Q: What does r²SCAN on HSE06 geometries give for Ti replacing Si paired with N in an interstitial position in 4H-silicon carbide (4H polytype, charge +2, spin 1/2, on the quasi-cubic site of Si, about Cs symmetry, nucleus: Ti with 5 C at 1.96 to 2.79 Å, 1 N at 2.15 Å and 2 Si at 2.64 Å, part of the defect, 2.15 Å from the atom with the most spin) (remark: transition-metal guests' couplings missed their lab check; in a test radical the isotropic part was over 25% off the all-electron value)?
A: The isotropic part of the ⁴⁷Ti hyperfine tensor is 2.33 MHz and the dipolar hyperfine constant T for ⁴⁷Ti (A∥ = a$_{iso}$ + 2T) is 0.56 MHz.

Q: What does HSE06 give for Pt replacing Ti in tetragonal strontium titanate (charge -1, spin 1/2, about C1 symmetry, nucleus: Ti with 6 O at 1.79 to 2.03 Å, 3.93 Å from the atom with the most spin) (remark: hardly checked against measurements for such a metal; some of the distortion may be the host's own)?
A: The isotropic part of the ⁴⁷Ti hyperfine tensor is -8.69 MHz and the dipolar hyperfine constant T for ⁴⁷Ti (A∥ = a$_{iso}$ + 2T) is -1.71 MHz.

Task: estimate the DD-PBE0 on HSE06 geometries result for vanadium replacing Ti in anatase titanium dioxide (charge -1, spin 1, about C2v symmetry, nucleus: Ti with 6 O at 1.93 to 2.01 Å, 3.0 Å from the atom with the most spin, mean of 2 alike) (remark: hardly checked against measurements for such a metal).
Answer: isotropic part of the ⁴⁷Ti hyperfine tensor -2.09 MHz and dipolar hyperfine constant T for ⁴⁷Ti (A∥ = a$_{iso}$ + 2T) -0.13 MHz

Task: estimate the PBEsol on HSE06 geometries result for La replacing Zr paired with Ti replacing Hf in HZO [Pc] (polar orthorhombic phase, Hf and Zr in alternate (001) planes, charge 0, spin 1/2, about C1 symmetry, nucleus: Ti with 7 O at 1.82 to 2.59 Å, part of the defect, 2.59 Å from the atom with the most spin) (remark: transition-metal guests' couplings missed their lab check; a lower, rearranged state exists).
Answer: isotropic part of the ⁴⁷Ti hyperfine tensor 0.86 MHz and dipolar hyperfine constant T for ⁴⁷Ti (A∥ = a$_{iso}$ + 2T) 0.13 MHz